First-principles data

Within transition-state theory on optB88-vdW//r2SCAN+rVV10, the reaction [C5H7O2]* + Ru(tmm)(CO)3 → [C5H7O2]Ru(tmm)(CO)2* + CO (Ru(tmm)(CO)3 = tricarbonyl(trimethylenemethane)ruthenium) at a full inhibitor layer of acetylacetone (enol) (bound by Hacac + OH* → C5H7O2* + H2O; 2.0 per nm²) on amorphous TiO2 with 4.1 OH/nm² (at a gas pressure of 10 Pa, in a 1.46 nm² simulation cell) (remark: not checked against measurements; one patch of a glass that a learned potential made; with estimated vibrations) is found to have a log10 of the net turnover frequency in s⁻¹ at 150 °C, neglecting competing reactions of -10.3, a log10 of the net turnover frequency in s⁻¹ at 250 °C, neglecting competing reactions of -8.5 and a log10 of the net turnover frequency in s⁻¹ at 350 °C, neglecting competing reactions of -7.2.
The reaction MoCl5 → MoCl4* + Cl* at a full inhibitor layer of CF3COOH (bound by CF3COOH → C2OF3* + O* + ½ H2; 3.9 per nm²), less one molecule per cell, on pristine Mo(110) (at a gas pressure of 10 Pa, in a 1.54 nm² simulation cell) was studied in transition-state theory on rev-vdW-DF2//r2SCAN+rVV10 (remark: not checked against measurements; from a constrained structure, not a true saddle; the inhibitors move aside, over an unknown barrier; the product can fall back, so it assumes a further step that takes 1 s; with estimated vibrations), where its log10 of the net turnover frequency in s⁻¹ at 250 °C, neglecting competing reactions equals -1.6, its log10 of the net turnover frequency in s⁻¹ at 400 °C, neglecting competing reactions equals -2.9 and its log10 of the net turnover frequency in s⁻¹ at 550 °C, neglecting competing reactions equals -5.0.